Simulation summary

1. Mg₁₆NiP₁₆Sr₇ in Cm: r2SCANh maximum local magnetic moment 1.46 Bohr magnetons, saturation magnetization 0.00 T, FM stabilisation energy against the most favourable competing order -5 meV per magnetic atom